Simulation summary

Formula & Symmetry & System & Functional & Remark & Result \\
\hline
MgLaNiAl & Cmc2$_{1}$, No. 36 & - & r²SCAN+rVV10 & - & average volume per atom 20.2 Å^3/atom \\
K$_{2}$Mn$_{3}$S$_{4}$ & P2/c, No. 13 & neutral sulfur monovacancy ($\mathrm{V_{S}}$) (site 2 of 2), relative to the pure elements, supercell of 36 atoms & PET-OMat-S (machine-learned potential) & not the ground state & energy of formation 3.26 eV \\
AlSiO$_{3}$ & P$\bar{3}$1m, No. 162 & (10$\bar{1}$0) slab, 12.3 Å thick film & HISS & - & VBM depth below vacuum 7.20 eV \\
Y$_{2}$HfN$_{3}$ & P$\bar{3}$m1, No. 164 & zirconium replacing hafnium ($\mathrm{Zr_{Hf}}$), 1 of 4 replaced & r²SCAN & - & substitutional energy -0.01 eV \\